PET-OMat-S (machine-learned potential) predicts that Ga3AlN2P2 in P3m1 (-1% biaxial strain in the (11-20) plane) has an energy relative to the unstrained cell of 2.239 meV/atom and a mean in-plane stress, positive in tension of -2.271 GPa. GGA-PBEsol predicts that CuAu-ordered GaAlN2 in P-4m2 (biaxially strained by -1.5% in the (110) plane) has an energy relative to the unstrained cell of 4.292 meV/atom and a mean in-plane stress, positive in tension of -4.240 GPa. PET-MAD-S 1.6 (machine-learned potential) predicts that the Rh-Al compound Rh2Al5 in P6_3/mmc (biaxially strained by +0.5% in the (10-10) plane) has an energy relative to the unstrained cell of 0.613 meV/atom and a mean in-plane stress, positive in tension of 1.249 GPa. MACE-MPA-0 (machine-learned potential) gives SnSiO4 in P6_3 (biaxially strained by -3% in the (0001) plane) an energy relative to the unstrained cell of 5.378 meV/atom and a mean in-plane stress, positive in tension of -1.507 GPa. GFN1-xTB (tight binding) gives fluorite-type CoSi2 in Fm-3m (+2% biaxial strain in the (001) plane, other dimensions held) an energy relative to the unstrained cell of 11.66 meV/atom and a mean in-plane stress, positive in tension of 6.434 GPa. PBE+D3(BJ) predicts that Bi2Sb2SeTe5 in R3m (-2.25% biaxial strain in the (0001) plane, other dimensions held) has an energy relative to the unstrained cell of 10.76 meV/atom and a mean in-plane stress, positive in tension of -2.531 GPa. r²SCAN predicts that t-Te (uniaxial strain ε = -0.75% along [11-20]) has an energy relative to the unstrained cell of 0.094 meV/atom and a uniaxial stress, positive in tension of -0.096 GPa. MACE-MPA-0 (machine-learned potential) gives the chromium nickel arsenide CrNiAs in P-62m (biaxially strained by -3.6% in the (0001) plane) an energy relative to the unstrained cell of 25.68 meV/atom and a mean in-plane stress, positive in tension of -9.030 GPa. MACE-MPA-0 (machine-learned potential) predicts that beta-CrPO4 in Cmcm (-1.5% biaxial strain in the (001) plane) (remark: not the ground state) has an energy relative to the unstrained cell of 4.546 meV/atom and a mean in-plane stress, positive in tension of -4.571 GPa. GGA-PBEsol gives the Sc-Hf-Mo-Ga compound ScHfMo2Ga2 in Amm2 (uniaxial strain ε = +1.5% along [010]) an energy relative to the unstrained cell of 1.800 meV/atom and a uniaxial stress, positive in tension of 2.404 GPa. PET-MAD-S 1.6 (machine-learned potential) predicts that NaTl in Fd-3m (+3% biaxial strain in the (110) plane) has an energy relative to the unstrained cell of 5.495 meV/atom and a mean in-plane stress, positive in tension of 1.032 GPa. LDA gives MgSnSeTe in P4/mmm (uniaxial strain ε = -1.5% along [110]) an energy relative to the unstrained cell of 1.948 meV/atom and a uniaxial stress, positive in tension of -1.791 GPa. r²SCAN predicts that Ag5HgSbO6 in P-31c (biaxially strained by -3.6% in the (11-20) plane) has an energy relative to the unstrained cell of 16.74 meV/atom and a mean in-plane stress, positive in tension of -4.796 GPa. PET-MAD-S 1.6 (machine-learned potential) predicts that TiO2-II in Pbcn (biaxially strained by -1.5% in the (010) plane) has an energy relative to the unstrained cell of 5.054 meV/atom and a mean in-plane stress, positive in tension of -5.384 GPa. PET-OMat-S (machine-learned potential) predicts that GeSi7 in R3 (-3% biaxial strain in the (0001) plane) has an energy relative to the unstrained cell of 17.77 meV/atom and a mean in-plane stress, positive in tension of -5.102 GPa. PET-OMAD-S (machine-learned potential) predicts that the magnesium zinc oxide MgZn5O6 in P31m (+2% (10-10) biaxial strain, out-of-plane dimension fixed) has an energy relative to the unstrained cell of 8.729 meV/atom and a mean in-plane stress, positive in tension of 5.671 GPa. PET-MAD-S 1.6 (machine-learned potential) predicts that the Ti-Nb compound Ti9Nb in P-6m2 (uniaxial strain ε = +1.5% along [0001]) has an energy relative to the unstrained cell of 1.900 meV/atom and a uniaxial stress, positive in tension of 2.275 GPa. PET-OMAD-S (machine-learned potential) predicts that Cd5S4Se in Cm (+2% biaxial strain in the (010) plane) has an energy relative to the unstrained cell of 5.429 meV/atom and a mean in-plane stress, positive in tension of 1.716 GPa. MACE-MPA-0 (machine-learned potential) predicts that Na3As-type Rb3As (biaxially strained by +1% in the (0001) plane) has an energy relative to the unstrained cell of 0.725 meV/atom and a mean in-plane stress, positive in tension of 0.264 GPa. PBE+D3(BJ) gives a sheet of CuAlI4 (+1% biaxial strain in its plane) an energy relative to the unstrained cell of 1.229 meV/atom and a mean in-plane stress, positive in tension of 0.457 N/m. PET-MAD-S 1.6+D3(BJ) (machine-learned potential) predicts that zinc-blende InAs in F-43m (+2% uniaxial strain along [111]) has an energy relative to the unstrained cell of 2.930 meV/atom and a uniaxial stress, positive in tension of 1.688 GPa. PET-OMat-S (machine-learned potential) predicts that Cs2YAsSe in P-6m2 (uniaxial strain ε = +2.4% along [11-20]) (remark: doubtful: it relaxed to a cell whose proportions differ from the given one's by over 8%) has an energy relative to the unstrained cell of 0.126 meV/atom and a uniaxial stress, positive in tension of 0.031 GPa. GFN1-xTB (tight binding) gives Ga2Al3P3As2 in Cm (biaxially strained by -3% in the (100) plane) an energy relative to the unstrained cell of 16.86 meV/atom and a mean in-plane stress, positive in tension of -4.213 GPa. r²SCAN predicts that NaPO3 in R-3c (biaxially strained by -3% in the (0001) plane) (remark: doubtful) has an energy relative to the unstrained cell of 7.907 meV/atom. SevenNet-0 (machine-learned potential) gives the thorium germanide ThGe2 in I4_1/amd (biaxially strained by -0.75% in the (001) plane) an energy relative to the unstrained cell of 0.879 meV/atom and a mean in-plane stress, positive in tension of -0.825 GPa. PET-OMAD-S (machine-learned potential) predicts that the lead zirconium tin oxide Pb2ZrSnO6 in P4mm (uniaxial strain ε = -2.4% along [001]) has an energy relative to the unstrained cell of 4.846 meV/atom and a uniaxial stress, positive in tension of -4.880 GPa. PET-MAD-S 1.6 (machine-learned potential) gives the Ag-Cu-Ni-Sn compound AgCu3Ni2Sn2 in Amm2 (biaxially strained by -1.5% in the (010) plane) an energy relative to the unstrained cell of 2.443 meV/atom and a mean in-plane stress, positive in tension of -1.712 GPa. PET-MAD-S 1.6 (machine-learned potential) gives CsPbBr2I in P4/mmm (-0.8% uniaxial strain along [110]) an energy relative to the unstrained cell of 0.184 meV/atom and a uniaxial stress, positive in tension of -0.160 GPa. PET-MAD-S 1.6 (machine-learned potential) predicts that rock-salt TiN in Fm-3m (+3% shear, axes [001] and [110]) has an energy relative to the unstrained cell of 3.151 meV/atom and a shear stress of 3.550 GPa. LDA gives the sodium oxide NaO in P-62m (biaxially strained by -0.8% in the (11-20) plane) an energy relative to the unstrained cell of 0.651 meV/atom and a mean in-plane stress, positive in tension of -1.155 GPa. PET-OMat-S (machine-learned potential) gives Y2Ru2GeSi in Pmn2_1 (under uniaxial strain of +1.5% in the [100] direction, other dimensions fixed) an energy relative to the unstrained cell of 2.428 meV/atom and a uniaxial stress, positive in tension of 2.747 GPa. PET-OMat-S (machine-learned potential) gives Ni9Al3C in P4/mmm (+2.4% biaxial strain in the (001) plane) an energy relative to the unstrained cell of 8.472 meV/atom and a mean in-plane stress, positive in tension of 4.830 GPa.